r2SCAN meta-GGA run on Co2CuGe3 (#193) finished: theoretical bandgap energy = 0.0 eV
r²SCAN+rVV10 run on ZnAl2SnO5 (#147) finished: theoretical bandgap energy = 1.3 eV
HSE06 hybrid DFT run on Mg7NiMn6O14 (#148) finished: theoretical bandgap energy = 3.7 eV
HSE06 hybrid DFT run on Cs6MgGe8 (#42) finished: theoretical bandgap energy = 1.9 eV
r2SCAN meta-GGA run on strontium peroxide (#5) finished: theoretical bandgap energy = 2.1 eV
HSE06 hybrid DFT run on Fe2GeO5 (#10) finished: theoretical bandgap energy = 2.9 eV
HSE06 hybrid DFT run on Na2AgSiO4 (#129) finished: theoretical bandgap energy = 1.9 eV
GW (G0W0@r²SCAN) run on ZnGe(NH3)2(S4)S2 (#24), start: r²SCAN finished: theoretical bandgap energy = 5.1 eV
HSE06 hybrid DFT run on B3P3N8 (#81) finished: theoretical bandgap energy = 2.9 eV
HSE06 hybrid DFT run on Na3Ni7Al6O24 (#38) finished: theoretical bandgap energy = 2.4 eV
r²SCAN+rVV10 run on Sc2Ge2SeF13 (#2) finished: theoretical bandgap energy = 2.1 eV
r²SCAN+U run on Cs23Ca3GdNi4F48 (#8) finished: theoretical bandgap energy = 1.1 eV
GW (G0W0@r²SCAN) run on Ba2(VO)3(PF6)F12 (#155), start: r²SCAN finished: theoretical bandgap energy = 8.8 eV
r²SCAN+rVV10 run on Co3MnSe4 (#8) finished: theoretical bandgap energy = 0.5 eV
HSE06 hybrid DFT run on BeZr2O5 (#14) finished: theoretical bandgap energy = 5.1 eV
r²SCAN+rVV10 run on HfInBiSe (#8) finished: theoretical bandgap energy = 0.0 eV
HSE06+D3 run on Zn6SbAs3 (#206) finished: theoretical bandgap energy = 0.3 eV
r²SCAN+rVV10 run on LiYTeS (P3m1) finished: theoretical bandgap energy = 2.1 eV
HSE06 hybrid DFT run on NaAgNb4Br4F24 (#2) finished: theoretical bandgap energy = 1.0 eV
DFT-LDA run on Y3FeNi (#12) finished: theoretical bandgap energy = 0.0 eV
HSE06 hybrid DFT run on RbLi(NO3)2 (#19) finished: theoretical bandgap energy = 5.5 eV
HSE06 hybrid DFT run on K6PbMgSc4S12 (P2/m) finished: theoretical bandgap energy = 1.3 eV
r²SCAN+rVV10 run on AlVO4 (P3121) finished: theoretical bandgap energy = 4.0 eV
HSE06 hybrid DFT run on SrGa2As2O7 (#155) finished: theoretical bandgap energy = 5.4 eV